- ZrAl₂PbO₆ (space group P3̄m1, trigonal), (101̄0) face, film thickness 11.9 Å: r2SCAN+rVV10 EA 2.95 eV
- PdFr₂H₆ (space group Fm3̄m, cubic), (110) face, film thickness 9.6 Å: DFT-HSE06 EA 1.27 eV